Simulation summary

We ran r2SCAN on the 30° Shockley partial in ZnSe [F-43m] (Burgers vector 1/6⟨112⟩, line along ⟨110⟩, glide plane (111), lowest core structure found, dipole array with cores 19 Å apart) (remark: not checked against measurements) and found that its shortest Zn-Se bond (at the Zn core) is 2.36 Å and its longest Zn-Se bond (at the Zn core) is 2.52 Å.